DFT results

Au4GeP10 (space group R3m), neutral P-on-Au antisite (4-fold site), 30-atom cell | LAK | density of states within about 0.4 eV of the Fermi level 0.211 states/eV per atom
Y2HfO5 (space group Cmcm) | r2SCAN meta-GGA | calculated band gap 4.74 eV
Hf3C2 (space group R-3m), (11-20) surface, 6.5 Å film | HISS | density of states within about 0.2 eV of the Fermi level 0.370 states/eV per atom
BaCaSb(1 0 1) (space group P4/nmm), film thickness 12.9 Å | HSE12s | density of states within about 0.2 eV of the Fermi level 0.821 states/eV per atom
Sc2Zn2Al(1 0 0) (space group P4/mbm), film thickness 10.1 Å | DFT (PBEsol) | work function 3.42 eV
Pb3SnS3Se (space group R3m), (11-20) surface, 10.4 Å film | HISS+SOC (remark: doubtful: the cell's symmetry or starting geometry may have kept it from a lower structure) | calculated band gap 1.08 eV
SrMg8Ir4 (space group I4/mmm), neutral Mg self-interstitial, 52 atoms per supercell, pure elements as reference | r2SCAN meta-GGA (remark: doubtful) | formation energy 2.11 eV
CoAl3(0001) (space group P63/mmc), film thickness 15.0 Å | BEEF-vdW | work function 4.00 eV
CaMgP2Se6, neutral antisite Mg on the Se sublattice in a sheet, 30-atom simulation cell | r2SCAN meta-GGA | calculated widest gap near the Fermi level 1.416 eV | calculated gap between filled and empty levels 1.416 eV
zircon gadolinium orthovanadate, vanadium-site Ir, substituted fraction x = 1/6 | r2SCAN meta-GGA | net spin moment of the cell 42 μB | largest spin moment on one atom 6.937 μB
Sr2MgPd4Si3 (space group P-4m2), neutral antisite Mg on the Si sublattice (5-fold site), 40-atom simulation cell | DFT (PBEsol) | density of states within about 0.4 eV of the Fermi level 0.507 states/eV per atom
In3AlAs4 (space group Cm), Al-site Fe (site 2 of 2), substituted fraction x = 1/6 | r2SCAN meta-GGA | substitution energy 1.92 eV
Mg2BeRh5B2 (space group P4/mbm), B-site C, substituted fraction x = 1/8 | optPBE-vdW | density of states within about 0.4 eV of the Fermi level 0.347 states/eV per atom
Cu3Sn (space group Pm-3m) | DFT (PBEsol) | formation energy 0.02 eV/atom; vs measured: Cu3Sn (orthorhombic Cu3Ti type, Pmmn): formation enthalpy = -0.085 eV/atom
CaNiGa2(0 0 1) (space group Cmcm), film thickness 13.8 Å | optPBE-vdW | density of states within about 0.2 eV of the Fermi level 0.544 states/eV per atom
IrAl6Si2 (space group P31m) | rev-vdW-DF2 | density of states within about 0.4 eV of the Fermi level 0.238 states/eV per atom